crystal  symmetry  functional  result
Ag1 F6 Fr2 Ho1  #225  r²SCAN shifted to the HSE06 gap  lowest photon energy with direct absorption coefficient α_dir ≥ 10 μm⁻¹ 7.97 eV; optical absorption coefficient for vertical transitions at a wavelength of 589 nm 0.00 per μm; maximum theoretical PV efficiency for a 0.5-micrometer-thick absorber (direct absorption only) 0.0 %
Cs2PuCl6 (dicesium hexachloroplutonate)  #225  r²SCAN+rVV10 shifted to the HSE06 gap  lowest photon energy with direct absorption coefficient α_dir ≥ 10 μm⁻¹ 4.88 eV; optical absorption coefficient for vertical transitions at a wavelength of 589 nm 0.00 per μm; maximum theoretical PV efficiency for a 0.5-micrometer-thick absorber (direct absorption only) 0.7 %
Rb2TcCl6 (rubidium hexachlorotechnetate(IV))  #139  r²SCAN+rVV10 shifted to the HSE06 gap  lowest photon energy with direct absorption coefficient α_dir ≥ 10 μm⁻¹ 3.54 eV; optical absorption coefficient for vertical transitions at a wavelength of 589 nm 0.00 per μm; maximum theoretical PV efficiency for a 0.5-micrometer-thick absorber (direct absorption only) 0.9 %
Sr2AuScO6  Fm-3m  r²SCAN shifted to the HSE06 gap  lowest photon energy with direct absorption coefficient α_dir ≥ 10 μm⁻¹ 3.83 eV; optical absorption coefficient for vertical transitions at a wavelength of 589 nm 0.00 per μm; maximum theoretical PV efficiency for a 0.5-micrometer-thick absorber (direct absorption only) 1.7 %
F6 Fr2 Gd1 Na1  #225  r²SCAN shifted to the HSE06 gap  lowest photon energy with direct absorption coefficient α_dir ≥ 10 μm⁻¹ 9.49 eV; optical absorption coefficient for vertical transitions at a wavelength of 589 nm 0.00 per μm; maximum theoretical PV efficiency for a 0.5-micrometer-thick absorber (direct absorption only) 0.0 %
Ag1 Cs2 F6 Ir1  #225  r²SCAN shifted to the HSE06 gap + spin-orbit coupling  lowest photon energy with direct absorption coefficient α_dir ≥ 10 μm⁻¹ 5.47 eV; optical absorption coefficient for vertical transitions at a wavelength of 589 nm 0.00 per μm; maximum theoretical PV efficiency for a 0.5-micrometer-thick absorber (direct absorption only) 0.1 %
Nd4 Ni3 O8  #139  r²SCAN+U shifted to the HSE06 gap  lowest photon energy with direct absorption coefficient α_dir ≥ 10 μm⁻¹ 1.84 eV; maximum theoretical PV efficiency for a 0.5-micrometer-thick absorber (direct absorption only) 20.1 %
Cl1 Cu1 H3 N1  #199  r²SCAN+rVV10 shifted to the HSE06 gap  lowest photon energy with direct absorption coefficient α_dir ≥ 10 μm⁻¹ 5.46 eV; optical absorption coefficient for vertical transitions at a wavelength of 589 nm 0.00 per μm; maximum theoretical PV efficiency for a 0.5-micrometer-thick absorber (direct absorption only) 0.0 %